| compound | symmetry | system | functional | result |
|---|---|---|---|---|
| rock-salt indium monoarsenide | No. 225 | -4.5% uniaxial strain along [110], other dimensions held | PET-MAD-S 1.6 (machine-learned potential) | lowest zone-center optical phonon frequency (negative if imaginary) 99.88 cm⁻¹ |
| IrIn2 | No. 189 | - | PET-MAD-S 1.6 (machine-learned potential) | lowest zone-center optical phonon frequency (negative if imaginary) 69.47 cm⁻¹ |
| LaBi2O4Br | No. 123 | -1.6% uniaxial strain along [100] | DFT-PBEsol | lowest zone-center optical phonon frequency (negative if imaginary) 52.76 cm⁻¹; one-third of the trace of the high-frequency dielectric tensor 6.186; direction-averaged n(0) 2.487 |
| BaBeSnO4 | Cm | - | DFT-r2SCAN | lowest zone-center optical phonon frequency (negative if imaginary) -56.29 cm⁻¹; one-third of the trace of the high-frequency dielectric tensor 3.225; direction-averaged n(0) 1.796 |